3C-SiC (F-43m), I on C's site, charge +3, no free-carrier scattering, 1e20 defects/cm³, 300 K, relaxation-time approximation
functional: HSE06 (partly with r²SCAN force constants) + T-matrix and Boltzmann transport
remark: the same calculation in r2SCAN missed its lab check on dopants that give free carriers; the defect's scattering is probably a little low; may not be converged in the phonon mesh; from a small supercell, whose images affect the defect strongly
frequency below which phonons carry 50% of the heat: 2.1 THz
cutoff phonon mean free path for 50% accumulation of κ_lat: 1100 nm

SiBr4 + SiH3 → SiBr3 + SiH3Br TS (abstraction, gas phase), doublet pathway
functional: ωB97X-D3(BJ)
interatomic distance R(Si-Br) of the cleaving bond: 2.40 Å
order of the breaking silicon-bromine bond from Mayer analysis: 0.87
length of the forming Si–Br bond: 2.57 Å
MBO of the forming Si–Br bond: 0.56

wurtzite AlN(0001) thin-film capacitor with its top and bottom W(110) electrodes shorted together, 10 cation planes thick, bcc W strained to fit the film, abrupt single-domain model, planes counted from the interface that the polarization points away from
functional: r²SCAN+rVV10
remark: not checked against measurements
Bader charge averaged over the cations in cation plane 7: 2.40 e
Bader charge averaged over the cations in cation plane 8: 2.40 e
Bader charge averaged over the cations in cation plane 9: 2.39 e
Bader charge averaged over the cations in cation plane 10: 2.20 e

model Ru native oxide: disordered RuO2 overlayer on Ru(0001), 3.8 OH per nm², reaction O-H* + HfCl4 → O-HfCl3* + HCl at a full inhibitor layer of acetylacetone (enol) (bound by Hacac + OH* → C5H7O2* + H2O; 2.5 per nm²), less one molecule per cell,, surface cell area 1.57 nm²
functional: rev-vdW-DF2//r²SCAN+rVV10
remark: not checked against measurements; its electronic state is in doubt; one patch of a glass that a learned potential made
reaction energy to the fully separated products, referenced to the separated reactants: -1.41 eV

gaseous MoO2H, name: hydridodioxomolybdenum
functional: ωB97X-D3(BJ)
ω_harm (mode 1 of 6, numbered by increasing wavenumber): 338 cm^-1
ω_harm (mode 2 of 6, numbered by increasing wavenumber): 466 cm^-1
ω_harm (mode 3 of 6, numbered by increasing wavenumber): 663 cm^-1
ω_harm (mode 4 of 6, numbered by increasing wavenumber): 1032 cm^-1
ω_harm (mode 5 of 6, numbered by increasing wavenumber): 1089 cm^-1
ω_harm (mode 6 of 6, numbered by increasing wavenumber): 1944 cm^-1

monoclinic HfO2 (P21/c), Si on Hf's site next to a vacancy of O, charge -1, spin 1/2, on the O site with 3 Hf at a mean 2.08 Å, about C1 symmetry, nucleus: Si with 2 O at 1.70 to 1.74 Å and 1 Hf at 2.75 Å, part of the defect and with the most spin
functional: DD-PBE0 on HSE06 geometries
net unpaired spin inside the atomic Voronoi polyhedron: 0.512 electrons

CH2C(CH2)NC on Ni-terminated δ-Ni2Si(100), axes b < a < c
functional: optB88-vdW//rev-vdW-DF2
remark: the same calculation in rev-vdW-DF2 missed its lab check
ΔEf (vs. CH4(g), NH3(g), H2(g)): 4.79 eV

Y (P63/mmc), embedded four-layer slab with cubic stacking on (0001), both interfaces combined
functional: r²SCAN
remark: rough
normal displacement across the fault (positive for expansion): 0.24 Å

low-density a-InGaZnO4 (ρ = 5.53 g/cm³), In atom (bonded to 5 O; to 6 O without the defect; 3.66 Å from the defect) at an O vacancy holding two H (charge 0; as two H on metals; the missing O was bonded to 2 In and 2 Zn; nearest metals In at 2.0 Å, Zn at 2.2 Å, In at 2.3 Å, Zn at 2.5 Å and Zn at 3.5 Å)
functional: LAK on r²SCAN geometries
remark: such values missed their lab check, which had only other elements; a learned potential made the glass
quadrupole coupling constant C_Q of ¹¹⁵In: -283 MHz

the reaction Al(CH3CH(CH3)O)Cl2* → Al(CH3CH(CH3)O)Cl* + Cl* on Al-terminated γ-TiAl(110)
functional: rev-vdW-DF2
breaking Al-Cl bond distance at the TS: 3.16 Å
absolute value of the transition-state imaginary frequency, frozen slab: 64 cm^-1
q_ads(TS), net Bader charge: -1.46 e
zero-point vibrational energy correction to the forward reaction barrier: -0.01 eV

amorphous In-Zn oxide (In:Zn = 1:1), In atom (neighbours O at 2.09, 2.11, 2.11, 2.19 and 2.19 Å; nearest metal Zn at 3.00 Å; 2.99 Å from the defect) at interstitial H (charge 0; as H on metal; nearest metals Zn at 1.7 Å, Zn at 1.8 Å, In at 3.0 Å, In at 3.1 Å and Zn at 3.2 Å)
functional: LAK on r²SCAN geometries
remark: a learned potential made the glass; the structure isn't a minimum in HSE06; the isotropic part lacks core polarization; this form is never the stable one in HSE06
isotropic ¹¹⁵In HFCC: -51.6 MHz
smallest-magnitude principal value of the ¹¹⁵In hyperfine tensor: -50.0 MHz
intermediate-magnitude principal value of the ¹¹⁵In hyperfine tensor: -51.2 MHz
¹¹⁵In hyperfine coupling tensor principal component (largest in magnitude): -53.5 MHz

polar orthorhombic Hf0.5Zr0.5O2 (space group Pca2₁), in-plane lattice fixed to the polar phase's (111) plane at -2% biaxial strain, most stable orientation of this phase, one Hf16Zr16O64 special quasirandom structure
functional: GGA-PBEsol
remark: not checked against measurements
pseudocubic short-axis length: 5.007 Å
intermediate pseudocubic lattice parameter: 5.019 Å
maximum pseudocubic lattice parameter: 5.194 Å

amorphous ternary oxide containing indium and gallium in a mole ratio of 2 to 1, O atom (bonded to 2 In and 1 Ga; 3.61 Å from the defect) at an O vacancy holding one H (charge +1; as H on metal; the missing O was bonded to 1 In and 2 Ga; nearest metals Ga at 2.1 Å, Ga at 2.5 Å, In at 3.1 Å, Ga at 3.2 Å and Ga at 3.6 Å)
functional: LAK on r²SCAN geometries
remark: such values missed their lab check; a learned potential made the glass
oxygen-17 quadrupolar coupling C_Q: 5.55 MHz

Cl-terminated Si(111) (one Cl per top-layer Si atom), In atom (in C2H6In; bonded to 2 C, and to Cl of the surface) of reacted InMe3 (split into C2H6ClIn (with Cl from the slab, with no bond to the surface) and CH3 (on Si)), 0.87 nm⁻² coverage
functional: HSE06 ΔSCF on r²SCAN+rVV10 geometries
remark: its lab check passed, but had no case like this; its calibration, in a metal, may not carry over; other products may be lower
In 3d5/2 XPS peak position on a binding-energy scale zeroed at the adsorbate-free surface's vacuum level and calibrated with one measured line: 450.23 eV

dangling bond on a silicon atom with two Si and one O nearest neighbors, in the vicinity of the HfO2/Si(001) interface, 0.6 Å into the Si from interface 2, the lower (001) face of Si against HfO2, total charge 0, reaction: Si-H + H′2 → Si-H′ + HH′
functional: r²SCAN+rVV10 + transition-state theory with a kT/h prefactor
remark: one path at one site in one model; the products have a lower arrangement; the same calculation in HSE06 missed its lab check
log10(k_rev/s⁻¹) with zero-point energy correction at 125 °C: -2.4
log10(k_rev/s⁻¹) with zero-point energy correction at 400 °C: 4.1

Bi/Ni(111) (single adatom)
functional: r²SCAN+rVV10
remark: this method missed its lab check on metal adatoms
E_ads (vs. isolated atom, negative = bound): -3.815 eV